Computed values

- non-crystalline Al₂O₃ carrying 7.2 OH per nm² of surface, Cl atom (no bond to the surface; accepting 4 H bonds from O) of reacted SiMe2Cl2 (split into C2H6ClSi (on O) and Cl (with no bond to the surface)), coverage 0.90 per nm²: r2SCAN+rVV10 (remark: one small patch, and a learned potential made the glass; the surface is metastable, as it has a lower form; other products may be lower) minimum H-to-acceptor distance in H-bonds accepted from oxygen donors 1.97 Å, height above the topmost non-hydrogen atom of the adsorbate-free surface -0.3 Å